Simulation summary

Within HSE06 on r2SCAN geometries, an O atom (bonded to 1 Ga and 2 Zn; 3.87 Å from the defect) at an O vacancy holding two H (charge +2; as one H on metal and a hydroxyl; the missing O was bonded to 2 Ga and 1 Zn; nearest metals Ga at 1.8 Å, Zn at 2.2 Å, Ga at 2.9 Å, Zn at 3.1 Å and Ga at 3.2 Å) in amorphous Ga-Zn oxide (Ga:Zn = 1:1) (remark: such values missed their lab check; a learned potential made the glass) is found to have a quadrupole coupling C_Q of ¹⁷O of 3.91 MHz.
An O atom (bonded to 1 In and 3 Zn at 1.97 to 2.11 Å) in amorphous In-Zn-O with In:Zn = 1:1 (pristine structure from quench run 6) was studied in LAK on r2SCAN geometries (remark: such values missed their lab check; a learned potential made the glass; the sign means little, as η is near 1), where its quadrupole coupling C_Q of ¹⁷O equals 2.32 MHz.
An O atom (bonded to 3 In; 2.73 Å from the defect) at an O vacancy (charge +2; the missing O was bonded to 3 In and 1 Zn; nearest metals Zn at 2.0 Å, In at 2.4 Å, In at 2.5 Å, In at 2.6 Å and In at 3.3 Å) in amorphous In-Zn oxide (In:Zn = 2:1) was studied in HSE06 on r2SCAN geometries (remark: such values missed their lab check; a learned potential made the glass), where its quadrupole coupling C_Q of ¹⁷O equals -5.27 MHz.
Within r²SCAN, an O atom (bonded to 2 In and 1 Ga; 3.78 Å from the defect) at an O vacancy holding two H (charge 0; as two H on metals; the missing O was bonded to 2 In, 1 Ga and 1 Zn; nearest metals Zn at 1.7 Å, Ga at 2.0 Å, In at 2.8 Å, In at 2.8 Å and In at 3.2 Å) in amorphous mixed oxide of indium, gallium and zinc in the atomic proportions 3:2:1 (remark: such values missed their lab check; a learned potential made the glass; includes a lasting rearrangement of the glass) is found to have a quadrupole coupling C_Q of ¹⁷O of 3.73 MHz and a field-gradient asymmetry η of 0.49.